monoclinic CoNi3Si4 (P21/m, #11); r²SCAN (remark: metallic, and in good metals electrons carry most of the heat); bulk-to-shear modulus ratio 2.10; P-wave velocity VP 7.12 km/s; transverse speed of sound 3.84 km/s; average elastic wave velocity vm 4.29 km/s; ΘD 561 K; κ_min 1.6 W m⁻¹ K⁻¹
orthorhombic Sr2Pd2Pt (Immm, #71); r²SCAN; nearest-neighbour bond length d(Pd–Pt) 2.71 Å; nearest-neighbour bond length d(Sr–Pd) 3.06 Å
orthorhombic BaLaSn2 (Cmcm, #63); r²SCAN; d ln μ/d ln V of the magnetic moment μ 1.08; bulk modulus 39.3 GPa
orthorhombic Ba2Pd2Sn (Fdd2, #43); r²SCAN; nearest-neighbour bond length d(Pd–Sn) 2.73 Å; nearest-neighbour bond length d(Ba–Pd) 3.35 Å